## trigonal Si₂CGe [P3m1, #156], neutral Ge_Si defect (4-fold site), 36-atom host supercell, chemical potentials taken from the elemental phases
r2SCAN+D3(BJ) results
remark: doubtful: it includes the strain energy of another functional's geometry
energy of formation: 0.6 eV

## BaTiO3 [Pm], neutral O vacancy (next to 1 Ti), 30-atom cell, from the pure elements
GGA-PBEsol results
energy of formation: 5.3 eV

## trigonal Hg₆SSe₂Te₃ [P3m1, #156], neutral Va_Se defect (site 2 of 2), 36-atom host supercell, chemical potentials taken from the elemental phases
rVV10 results
remark: doubtful: it includes the strain energy of another functional's geometry
energy of formation: 0.8 eV

## W4MoS5Se5 [Cm], neutral Se-on-S antisite (site 4 of 5), 30-atom cell, from the pure elements
PET-MAD-S 1.6+D3(BJ) (machine-learned potential) results
energy of formation: 0.6 eV

## byströmite (magnesium antimonate), neutral Sb_Mg defect, 36-atom host supercell, chemical potentials taken from the elemental phases
PW91 results
remark: doubtful: it includes the strain energy of another functional's geometry
energy of formation: 7.8 eV

## trigonal Pd₃AuInSn [P3m1, #156], neutral Va_Pd defect (next to 3 Au, 2 In, 3 Pd and 3 Sn), 36-atom host supercell, chemical potentials taken from the elemental phases
PET-OMAD-S (machine-learned potential) results
energy of formation: 0.7 eV

## Rb2MnTe2 [C2/c], neutral Rb vacancy, 30-atom cell, from the pure elements
GGA-PBEsol results
energy of formation: 2.2 eV

## trigonal MgAg [P3m1, #156], neutral Va_Mg defect (site 1 of 6), 48-atom supercell, Mg-rich conditions
GGA-PBEsol results
remark: doubtful
energy of formation: 0.9 eV

## Mo (molybdenum), neutral Va_Mo defect, 32-atom host supercell, chemical potentials taken from the elemental phases
GGA-PBE results
remark: doubtful
energy of formation: 2.7 eV
measured: Mo (Im-3m): vacancy formation energy 3 eV (monovacancy formation enthalpy, positron annihilation)

## rhombohedral Al₂S₃ (aluminium sulfide) [R3̄c, #167], neutral S_Al defect, 30-atom supercell, S-rich conditions
r²SCAN results
remark: doubtful: it includes the strain energy of another functional's geometry
energy of formation: 2.7 eV

## tetragonal HfSi₅N₈ [I4̄, #82], neutral Liᵢ defect, 28-atom host supercell, chemical potentials taken from the elemental phases
MACE-MPA-0 (machine-learned potential) results
energy of formation: 1.2 eV

## rhombohedral GeSb₂Te₄ (GST124) [R3̄m, #166], neutral Va_Te defect (next to 3 Ge and 3 Te), 28-atom host supercell, chemical potentials taken from the elemental phases
GGA-PBEsol results
energy of formation: 1.0 eV

## hexagonal ordered Hf₀.₅Ti₀.₅N [P6̄m2, #187], neutral Va_N defect, 36-atom host supercell, chemical potentials taken from the elemental phases
LDA results
remark: doubtful: it includes the strain energy of another functional's geometry
energy of formation: 4.3 eV

## orthorhombic ordered WS₀.₅Se₁.₅ [Pmn2₁, #31], neutral S_W defect (next to 6 Se), 24-atom host supercell, chemical potentials taken from the elemental phases
optB88-vdW results
remark: doubtful: it includes the strain energy of another functional's geometry
energy of formation: 4.6 eV

## rhombohedral Hf₂CN [R3̄m, #166], neutral Va_N defect, 28-atom host supercell, chemical potentials taken from the elemental phases
PET-OMat-S (machine-learned potential) results
energy of formation: 3.5 eV

## TiSnS3Se [P3m1], neutral S vacancy (site 3 of 3), 24-atom cell, from the pure elements
PBE+D3(BJ) results
energy of formation: 2.5 eV